{"formula": "SnRhIrLaP(100) slab", "sg": "P4/nmm", "case": "thickness t = 6.2 Å", "xc": "HSE06", "remark": "doubtful: it includes the strain energy of another functional's geometry", "surface energy per unit area [J m⁻²]": 1.17}
{"formula": "LaNiCuSi2", "sg": "P4/nmm", "case": "(100) surface, 8.2 Å film", "xc": "optPBE-vdW", "remark": "doubtful: it includes the strain energy of another functional's geometry", "surface energy per unit area [J m⁻²]": 1.49}
{"formula": "In8ZnAg3(111) slab", "sg": "Pm-3m", "case": "thickness t = 3.8 Å", "xc": "PET-OMat-S (machine-learned potential)", "surface energy per unit area [J m⁻²]": 0.39}
{"formula": "RhLaSiN(100) slab", "sg": "P4/nmm", "case": "thickness t = 4.0 Å", "xc": "r²SCAN+SOC", "surface energy per unit area [J m⁻²]": 1.46}
{"formula": "PdSr3Ba2(100) slab", "sg": "Immm", "case": "thickness t = 4.4 Å", "xc": "PET-OMAD-S (machine-learned potential)", "surface energy per unit area [J m⁻²]": 0.41}
{"formula": "AlRu2Ta3(110) slab", "sg": "P4/mmm", "case": "thickness t = 8.4 Å", "xc": "LDA", "remark": "doubtful: it includes the strain energy of another functional's geometry", "surface energy per unit area [J m⁻²]": 2.39}
{"formula": "CuYSe2(11-20) slab", "sg": "P3m1", "case": "thickness t = 4.0 Å", "xc": "AM05", "remark": "doubtful: it includes the strain energy of another functional's geometry", "surface energy per unit area [J m⁻²]": 0.50}
{"formula": "PdMo2V3(101) slab", "sg": "P4/mmm", "case": "thickness t = 8.7 Å", "xc": "r²SCAN", "surface energy per unit area [J m⁻²]": 2.49}
{"formula": "tetragonal Cr2B(100) slab", "case": "thickness t = 5.1 Å", "xc": "PBEsol+SOC", "remark": "doubtful: it includes the strain energy of another functional's geometry", "surface energy per unit area [J m⁻²]": 4.73}
{"formula": "Rh2In3", "sg": "P-3m1", "case": "(0001) surface, 16.4 Å film", "xc": "HSEsol", "remark": "doubtful: it includes the strain energy of another functional's geometry", "surface energy per unit area [J m⁻²]": 1.13}
{"formula": "BeCd2SeTe2", "sg": "I-4m2", "case": "(100) surface, 4.2 Å film", "xc": "HSE06", "surface energy per unit area [J m⁻²]": 0.23}
{"formula": "Na3NbSe4", "sg": "I-43m", "case": "(001) surface, 11.0 Å film", "xc": "PET-OMAD-S (machine-learned potential)", "surface energy per unit area [J m⁻²]": 0.21}
{"formula": "CuNi3(010) slab", "sg": "C2/m", "case": "thickness t = 3.7 Å", "xc": "r²SCAN", "surface energy per unit area [J m⁻²]": 2.29}
{"formula": "W2P3(100) slab", "sg": "C2/m", "case": "thickness t = 10.4 Å", "xc": "LDA", "remark": "doubtful: it includes the strain energy of another functional's geometry", "surface energy per unit area [J m⁻²]": 1.35}
{"formula": "Bi2AgS3Cl(010) slab", "sg": "P2_1/m", "case": "thickness t = 6.0 Å", "xc": "PBEsol", "surface energy per unit area [J m⁻²]": 0.53}
{"formula": "CuRh6Mg5(001) slab", "sg": "Immm", "case": "thickness t = 13.0 Å", "xc": "PBEsol", "surface energy per unit area [J m⁻²]": 1.70}